First-principles data

compound; case; functional; DOS within ~0.2 eV of EF [states/eV per atom]
intermetallic Ta₂Al₃; (100) slab, about 9 Å thick, with ruthenium in place of the outermost aluminum; DFT-HSE06; 0.441
technetium phosphide (Tc₂P₃); (100) slab, about 10 Å thick, with arsenic in place of the outermost phosphorus; DFT-r2SCAN; 0.591